According to DD-PBE0 on HSE06 geometries, a Fe–Be defect pair (Fe_Ga–Be_i) in wurtzite gallium nitride (charge +1, spin 2, about Cs symmetry, nucleus: Ga with 4 N at 1.92 to 1.96 Å, 3.15 Å from the atom with the most spin, mean of 2 alike) has a ⁶⁹Ga nuclear quadrupole coupling eQV_zz/h of 7.03 MHz and a ∫(ρ↑ − ρ↓) dV over the atom's Voronoi cell of 0.009 electrons.
According to r²SCAN on HSE06 geometries, a Li–H defect pair (Li_Ga–H_i) in β-gallium oxide (C2/m) (charge +1, spin 1, on the Ga site with 4 O at a mean 1.84 Å, about Cs symmetry, nucleus: Ga with 4 O at 1.83 to 1.86 Å, 3.26 Å from the atom with the most spin, mean of 2 alike) has a ⁶⁹Ga nuclear quadrupole coupling eQV_zz/h of 17.4 MHz and a ∫(ρ↑ − ρ↓) dV over the atom's Voronoi cell of -0.002 electrons.